Calculated properties

According to hybrid DFT (HSE06), a thin film exposing the (100) face of NiPt₃ (about 8 Å thick) has a calculated band gap of 0.00 eV.

According to DFT (r2SCAN), oxygen on the nitrogen site (next to 6 Mo) in Mo₃TiN₄ (P6₃/mmc) (1 in 16) has a density of states within about 0.4 eV of the Fermi level of 0.462 states/eV per atom.

At the MS-PBEl level, gold on the rhodium site in Al₃RhMg₂ (R-3m) (1 in 4) (remark: doubtful: it includes the strain energy of another functional's geometry) shows a substitution energy of 1.06 eV.

At the DFT (r2SCAN) level, a neutral native phosphorus interstitial in Bi₂Hf₄AsP (P-3m1) (32-atom cell) shows a largest shift of a host atom of 0.422 Å.